Simulation summary

W2GaC [P63/mmc], at 6 GPa by HSE12 → lowest optical phonon at the zone centre (negative if imaginary) 62.98 cm⁻¹
cubic Ir4PtTi [F-43m] by r2SCAN → density of states within about 0.2 eV of the Fermi level 1.230 states/eV per atom
monoclinic As4BaGe4Sr [P2/m] by HSE06 (remark: doubtful: the k-mesh, or the interpolation on it, may be too coarse) → computed smallest direct gap 0.189 eV
rhombohedral Cd3HgS2Se2 [R3m] by PBEsol → shear modulus (Hill average) 15.88 GPa, Young's modulus (Hill average) 43.51 GPa, elastic constant C11 82.37 GPa, elastic constant C12 44.84 GPa, elastic constant C13 40.18 GPa, elastic constant C33 88.09 GPa
trigonal BeCd3S3Se [P3m1], pressurized to 1 GPa by r2SCAN → lowest optical phonon at the zone centre (negative if imaginary) 29.69 cm⁻¹, mean electronic relative permittivity 5.552, long-wavelength refractive index (mean over directions) 2.356
tetragonal ordered Sr0.5Ca0.5Se3 [P-4] by r2SCAN+SOC → energy of formation -1.07 eV per atom
monoclinic AlB2N3 [Cm], uniaxially strained by -3% along [100] by vdW-DF-cx → energy relative to the unstrained cell 6.041 meV/atom, uniaxial stress, positive in tension -7.529 GPa
orthorhombic MgS2Se2Zn3 [Cmm2] by PBEsol (remark: without LO-TO splitting) → top optical phonon 351 cm⁻¹
rhombohedral BNb2 [R-3m], cell parameters taken from Zr2B by HSE12s → density of states within about 0.2 eV of the Fermi level 0.943 states/eV per atom
trigonal ordered Ba0.5Ca0.5 [P-3m1] by LDA (remark: doubtful) → mean Fermi velocity 2.347 10⁵ m/s
trigonal BaCaLi2Sb2 [P-3m1] by optB88-vdW → hole mass (harmonic mean over directions) 0.168 m_e, shear modulus (Hill average) 29.23 GPa, Young's modulus (Hill average) 69.14 GPa, elastic constant C11 82.37 GPa, elastic constant C12 15.26 GPa
hexagonal CaMg6Sc [P-6m2] by PBEsol → density of states within about 0.2 eV of the Fermi level 0.816 states/eV per atom, shear modulus (Hill average) 17.64 GPa, Young's modulus (Hill average) 45.75 GPa, elastic constant C11 58.20 GPa, elastic constant C12 36.07 GPa, elastic constant C13 16.89 GPa
orthorhombic KNaS [Pnma] by SCAN+rVV10 → computed band gap 1.89 eV
orthorhombic AuCuNi4Sn2 [Amm2] by PBEsol → energy of formation -0.13 eV per atom
tetragonal O6SrTa2 [P4/mmm] by WC (remark: doubtful: it includes the strain energy of another functional's geometry) → energy of formation -3.05 eV per atom
tetragonal Cu2HgSe4Ti [I-42m] by HSE06 (remark: doubtful) → mean electron mass 0.64 electron masses
GaNbO4 [F-43m], +0.75% uniaxial strain along [110] by PBEsol → static permittivity 4.3
Na4Au2PSb [Amm2] by HSE06 (remark: without LO-TO splitting) → top optical phonon 320 cm⁻¹
monoclinic MgSSeTe2Zn3 [Pm] by PBEsol → lowest optical phonon at the zone centre (negative if imaginary) 36.57 cm⁻¹
orthorhombic CoIrMo2Ru2Si6 [Fmm2], +2.4% shear deformation between [010] and [001] by r2SCAN → density of states within about 0.4 eV of the Fermi level 0.416 states/eV per atom, energy relative to the unstrained cell 0.797 meV/atom, shear stress 0.789 GPa
tetragonal CaLi2Sb2Zn [P-4m2] by r2SCAN → energy of formation -0.64 eV per atom
CsCaI3 [Cmcm], on the lattice of CsPbI3 by HSE06 → computed smallest direct gap 4.614 eV
trigonal CN3VW3 [P3m1] by r2SCAN → volume 9.9 Å³ per atom
SrSnSSe [P4/mmm] by PET-OMat-S (machine-learned potential) → volume 28.2 Å³ per atom
TaPtCu [P-6m2] by PBEsol → lowest optical phonon at the zone centre (negative if imaginary) 75.62 cm⁻¹, resistivity from phonons at 300 K (in the basal plane) 23.19 μΩ cm, resistivity from phonons at 300 K (along c) 16.55 μΩ cm, electron-phonon coupling constant λ 0.623, electrons' mean free path at 300 K 4.528 nm
TlAlNAs [R3m] by HSE06 → volume 18.8 Å³ per atom
TiRuCuSn [I-4m2] by PET-OMAD-S (machine-learned potential) → bulk modulus 168 GPa
TaPO5 [P4/nmm] by vdW-DF2 (remark: doubtful: it includes the strain energy of another functional's geometry) → energy of formation -2.71 eV per atom
tetragonal AsLaO4 [I41/amd] by r2SCAN → volume 15.0 Å³ per atom
tetragonal CoMo [P4/mmm], cell parameters taken from MoIr by HSE06 (remark: without LO-TO splitting) → top optical phonon 220 cm⁻¹
cubic CoFeSnV [F-43m] by PBEsol → density 9.101 g/cm³, mean distance to the nearest neighbour 2.564 Å, lattice constant a 5.921 Å, mean distance from the Sn site to its 8 nearest neighbours 2.564 Å
trigonal ordered In0.5Ga0.5Bi [P3m1] by revTPSS → computed band gap 0.00 eV